Calculated properties

With r2SCAN+rVV10, we obtain for Se7Sn3 in P-1, no. 2 a density of 5.62 g/cm³, a decomposition energy ΔEd (compound minus competing phases) of 8 meV per atom and a cohesive energy per atom of 3.32 eV atom⁻¹. Calculations on CrSbTe3V in Pmn21, no. 31 with r2SCAN+rVV10 yield a density of 6.56 g/cm³, a cohesive energy per atom of 3.54 eV atom⁻¹ and a DOS(EF) of 0.076 per eV per atom. With DFT-r2SCAN, we obtain for AgIr in Pmmn, no. 59 a density of 15.95 g/cm³, a decomposition energy ΔEd (compound minus competing phases) of 41 meV per atom, a cohesive energy per atom of 4.96 eV atom⁻¹ and a DOS(EF) of 0.58 per eV per atom. With DFT-r2SCAN, we obtain for Ag17CrK36Sb18 in P-1, no. 2 a density of 3.69 g/cm³, a decomposition energy ΔEd (compound minus competing phases) of 10 meV per atom and a cohesive energy per atom of 2.28 eV atom⁻¹. With DFT-r2SCAN, we obtain for BaO2Pd in R-3, no. 148 a density of 5.81 g/cm³, a decomposition energy ΔEd (compound minus competing phases) of 140 meV per atom and a cohesive energy per atom of 4.63 eV atom⁻¹. Calculations on PtSb2Si in Pca21, no. 29 (non-spin-polarized) with r2SCAN+rVV10 yield a density of 8.87 g/cm³, a cohesive energy per atom of 4.50 eV atom⁻¹ and a DOS(EF) of 0.049 per eV per atom. With DFT-r2SCAN, we obtain for Co2Si3 in P-3m1, no. 164 a density of 5.81 g/cm³, a cohesive energy per atom of 5.06 eV atom⁻¹ and a DOS(EF) of 0.318 per eV per atom. With DFT-r2SCAN, we obtain for Hf2N4V in P4/nmm, no. 129 a density of 9.29 g/cm³, a decomposition energy ΔEd (compound minus competing phases) of 143 meV per atom, a cohesive energy per atom of 6.71 eV atom⁻¹ and a DOS(EF) of 0.25 per eV per atom.